Calculated properties

Within GLLB-SC, InGaAl4P6 (space group P3m1) is found to have a calculated band gap of 2.10 eV.
CoRuZrSc (space group #99) (+2.4% biaxial strain in the (100) plane, other dimensions held) was studied in hybrid DFT (HSE06), where its calculated band gap equals 0.00 eV.